First-principles data

We ran DFT-PBEsol on NiFe5 [P2/m, monoclinic] (remark: doubtful) and found that its longitudinal acoustic velocity (polycrystalline average) is 6.636 km/s, its S-wave velocity of the polycrystalline material is 3.906 km/s and its Debye characteristic temperature from elastic data is 592.0 K.

When ordered BaMg0.5Cd1.5Ge2 [C222, orthorhombic] is calculated with DFT (r2SCAN), the longitudinal acoustic velocity (polycrystalline average) is 3.885 km/s, the S-wave velocity of the polycrystalline material is 2.257 km/s and the Debye characteristic temperature from elastic data is 255.3 K.